{"compound": "a-HfO₂-coated a-SiO₂", "system": "O atom (bonded to 4 Hf at 2.11 to 2.69 Å; 2.5 Å from the defect's centre; 2.7 Å into the amorphous HfO2 from the interface) at interstitial O (charge 0; 1.8 Å into the amorphous HfO2 from the interface) in a stack", "method": "PBEsol ΔSCF on HSE06 geometries", "remark": "atoms' shifts narrowly missed their lab check; one small model of the interface; includes a wider rearrangement of the stack; atoms move off their sites", "O 1s BE shift (reference: mean peak position inside the amorphous HfO₂, defect absent) [eV]": -0.25, "initial-state O 1s CLS vs. the mean line of the defect-free a-HfO₂ interior [eV]": -0.09, "final-state relaxation component of the oxygen 1s photoemission shift from the average line inside the amorphous HfO₂ before the defect is introduced [eV]": -0.16}
{"compound": "a-GaZnO (Ga:Zn = 1:2)", "system": "O atom (of a hydroxyl; neighbours Ga at 1.99 Å (which has 3 O), Zn at 2.01 Å (4 O), Zn at 2.08 Å (4 O); H at 1.033 Å; 1.03 Å from the defect) at interstitial H (charge -1; as a hydroxyl; nearest metals Ga at 2.4 Å, Zn at 2.5 Å, Zn at 2.5 Å, Zn at 2.7 Å and Zn at 2.7 Å)", "method": "HSE06 ΔSCF on r2SCAN geometries", "remark": "a learned potential made the glass; metals trap two of the electrons, and in HSE06 such forms are almost never as stable as charge +1; includes a lasting rearrangement of the glass; without the cell's charged background, about 0.2 eV higher per unit of positive charge", "O 1s XPS binding energy shift vs. the mean over O atoms in the defect-free film [eV]": 0.98}